Simulation summary

At the r2SCAN ΔSCF on r2SCAN+rVV10 geometries level, a C atom (in C3H8Si; bonded to 3 H and Si; one of 2 alike) of the adsorbed product of the step O-SiMe3* + H → O-SiMe2(CH2)* + H2 (earlier: SiMe3(NMe2) binds at O-H and loses NMe2 as HNMe2) on hydroxylated α-cristobalite SiO₂(101) (single silanols, 4.9 OH/nm²) (coverage 0.61 × 10¹⁴ cm⁻²) (remark: not checked against measurements; the product may have lower forms) shows a ΔBE(C 1s) vs. C bonded to 3 H and 1 Si in Me3SiNMe2(g) of 0.03 eV, an initial-state component of the C 1s chemical shift with respect to C with one Si and 3 H neighbours in N,N-dimethyltrimethylsilylamine vapour of 0.58 eV and a core-hole screening contribution to the C 1s BE shift with respect to C bonded to 3 H and one Si in the free Me3SiNMe2 molecule of -0.55 eV.